Task: estimate the PBEsol result for Fr2BaCl4 (I4/mmm) (on the lattice of Fr2PbCl4) (remark: without LO-TO splitting).
Answer: highest zone-center phonon 302 cm⁻¹

Q: What does r2SCAN give for ordered Sr2AsCl0.5Br0.5 (P2/m)?
A: The lowest optical phonon at the zone centre (negative if imaginary) is 53.14 cm⁻¹, the mean electronic relative permittivity is 5.050 and the long-wavelength refractive index (mean over directions) is 2.247.

Q: What does AM05 give for ordered Ba0.5Sr0.5Si2 (F-43m)?
A: The volume is 22.6 Å³ per atom.

Q: What does PET-OMAD-S (machine-learned potential) give for Cd4Hg2S3TeSe2 (Cm)?
A: The transverse speed of sound in a polycrystal is 1.544 km/s and the elastic Debye temperature is 171.7 K.

Task: estimate the r²SCAN+D3(BJ) result for the beryllium palladium oxide Be2PdO4 (Cmmm).
Answer: formation energy -1.38 eV per atom

Q: What does PET-OMAD-S (machine-learned potential) give for the magnesium lutetium carbide MgLu3C (Pm-3m)?
A: The volume is 21.6 Å³ per atom.

Task: estimate the r2SCAN result for ZrTiAs (I4/mmm).
Answer: lattice constant a 3.778 Å, lattice constant c 14.88 Å, density 6.694 g/cm³, mean distance to the nearest neighbour 2.713 Å, shortest distance from As to its first shell of neighbours 2.694 Å and longest distance from As to its first shell of neighbours 2.853 Å
Experimentally, it has a = 3.793, c = 14.802 Å (La2Sb type).

Task: estimate the r2SCAN result for Ba3Be3AsP2H3 (R3).
Answer: volume 17.8 Å³ per atom